Simulation summary

PbNbF₆ [Fm3̄m], (110) surface, 9.4 Å thin film / r²SCAN+SOC (remark: doubtful: this method may have relaxed the cell to another structure than the given one) / work function: 4.01 eV
In₇NAs₆ [R3m], neutral V_In center (site 2 of 7), cell size N_atoms = 42 / DFT (r2SCAN) / mean outward shift of the defect site's first shell of neighbours: 0.541 Å / largest shift of a host atom: 0.865 Å
TaNb7AsP7 [P2], neutral Ta-on-Nb antisite (site 1 of 5), 32-atom cell, from the pure elements / PET-OMAD-S (machine-learned potential) / defect formation energy: 0.13 eV
HgSbTeI [Cm] / DFT (r2SCAN) / hole mass (harmonic mean over directions): 0.400 m_e
SeO2 [Pmc21] / GW (G₀W₀@r²SCAN) / theoretical band gap: 5.79 eV
D022 TiAl3 [I4/mmm], Zr substituting for Al (site 1 of 2), 1 in 27 / PET-OMat-S (machine-learned potential) / substitution energy: 0.43 eV
SrBe2PAs [I4mm] / DFT (r2SCAN) / lattice constant a: 3.736 Å / lattice constant c: 12.69 Å
MgYPdAu [F4̄3m], (110) surface, 7.2 Å thin film / DFT (r2SCAN) / mean distance to the nearest neighbour: 2.842 Å / distance between the film's outermost nuclei: 4.914 Å / shortest distance between two atoms: 2.751 Å
Rh3Co7 [Amm2], (110) surface, 7.8 Å film / DFT (r2SCAN) / work function: 4.51 eV
RhCu [I4₁/amd], (101) surface, 9.9 Å thin film / DFT (r2SCAN) / surface energy: 2.11 J/m2
K4TlInCl6 [C2/m] / hybrid DFT (HSE06) / mean distance from Tl to its 6 nearest neighbours: 3.237 Å / mean distance from In to its 6 nearest neighbours: 3.221 Å
NaSrAs [F-43m], (110) surface, 12.6 Å film / DFT (r2SCAN) / electron affinity: 2.47 eV